Simulation summary

* W8O23(O2) (P1): r2SCAN meta-GGA formation energy -2.19 eV per atom
* Pb3ZnNb2O9 (Cm): r2SCAN meta-GGA formation energy -2.12 eV per atom
* luzonite-type As4Ga3In: r2SCAN meta-GGA formation energy -0.42 eV per atom
* NTi, spin-paired calculation: r2SCAN meta-GGA formation energy -1.94 eV per atom; vs experiment: NTi (Fm-3m): formation enthalpy = -334 kJ/mol